First-principles data

## monolayer of MoS2, then modified (added O: 11.5 per nm²), recoil ejection of SO2 from the surface, kick along the outward normal to the group SO2 as a whole, which has 2 S-O bonds to the surface and whose S lies 3.55 Å below the highest atom, 1.40 nm² cell at 0 K, one trajectory after a recoil of 2.747 eV, the departing fragment being the kicked atoms with any ligands that hung on them, less any that have broken away
r²SCAN molecular dynamics results
remark: may be off, as the trajectory didn't conserve energy well
vertical rise of the escaping fragment at 377.03 fs: 3.50 Å

## reconstructed clean monoclinic HfO₂(001) in which each replaced O then gave way to 2 Cl, at 5.7 per nm², recoil ejection of HfCl2 from the surface, kick along the outward normal to the group HfCl2 as a whole, which has 1 Hf-O and 2 Hf-Cl bonds to the surface and whose Hf lies 1.98 Å below the highest atom, 1.06 nm² cell at 0 K, one trajectory after a recoil of 3.963 eV, the departing fragment being the kicked atoms with any ligands that hung on them, less any that have broken away
r²SCAN molecular dynamics results
remark: may be off, as the trajectory didn't conserve energy well
vertical rise of the escaping fragment at 596.02 fs: 3.51 Å
vertical rise of the escaping fragment at 749.02 fs: 4.00 Å
vertical rise of the escaping fragment at 887.02 fs: 4.51 Å